Calculated properties

PBEsol on HSE06 geometries predicts that a complex of a tantalum-on-hafnium substitution and an aluminum-on-hafnium substitution in m-hafnium oxide (charge -1, spin 1/2, about C1 symmetry, nucleus: Ta with 7 O at 2.02 to 2.23 Å, part of the defect and with the most spin) has a net spin on the atom (in its Voronoi cell) of 0.528 electrons.

DFT-r2SCAN gives C on Si's site next to a vacancy of O in alpha-quartz SiO2 in P3221 (net spin 0 μB at charge 0 and 1 μB at charge -1, in a metastable form at charge 0) (remark: it has rearranged away from the named sites; such values missed their lab check) a relaxation energy (charge 0, from the geometry of charge -1) of 1.53 eV, a Huang Rhys factor (charge 0, from the geometry of charge -1) of 42, an effective phonon energy (charge 0, along the 0/-1 configuration coordinate) of 30 meV, a relaxation energy (charge -1, from the geometry of charge 0) of 1.63 eV, a Huang Rhys factor (charge -1, from the geometry of charge 0) of 38 and an effective phonon energy (charge -1, along the 0/-1 configuration coordinate) of 36 meV.